tetragonal In₂GaFe₃ in #123 by DFT (r2SCAN) (remark: doubtful: it relaxed to a cell whose proportions differ from the given one's by over 8%) → volume per atom 15.4 Å³/atom
hexagonal NiSrO₃ in #194, pressure: 9 GPa by hybrid DFT (HSE06) (remark: doubtful: two programs disagree under PBEsol) → R(589 nm) 19.02 %, index of refraction n for 589 nm light 2.547, extinction coefficient at 589 nm 0.000, extinction coefficient at 193 nm 1.297
MgZn2O3 in I-4m2, +1% biaxial strain in the (110) plane by DFT-PBEsol → volume per atom 11.9 Å³/atom
Nb₂S₃Te, two-dimensional structure, uniaxial Δa/a0 = -1.6%, with a the shortest lattice vector by mBEEF → electronic density of states near the Fermi level (within about 0.2 eV) 0.754 states/eV per atom, E_strain 1.841 meV per atom, uniaxial stress as force per unit width (positive for tension) -0.568 N/m
tetragonal In₂CdSc in #123 by MACE-MPA-0 (machine-learned potential) → lowest q = 0 optical phonon frequency ν_opt (minus sign if imaginary) 78.55 cm-1
rhombohedral CaS₂C₂O₆H₆ in #148, at the lattice parameters of CaS₂C₂O₆F₆ by SOGGA → electron effective mass 0.90 m_e
tetragonal tungsten bronze Nb₅Li₂K₃O₁₅ in #127, (110) biaxial strain, ε = -1.5% by DFT-PBEsol → volume per atom 12.4 Å³/atom
Cu2InSn in Amm2 by DFT-PBEsol → enthalpy of formation 0.00 eV/atom
Co5Cu in P2/m, -1.5% biaxial strain in the (010) plane by MEAM (force field) → E_strain 5.315 meV per atom, average in-plane stress (tensile positive) -5.098 GPa
ZrTaSnTe6 in Cm by r2SCAN+rVV10 → volume per atom 30.6 Å³/atom
tetragonal Cr₂LaSi₂ in #139 by BEEF-vdW → electronic density of states near the Fermi level (within about 0.2 eV) 0.531 states/eV per atom, maximum local spin moment 2.301 μB
monoclinic AlGa₄In₃As₈ in #6 by DFT-PBEsol → volume per atom 24.8 Å³/atom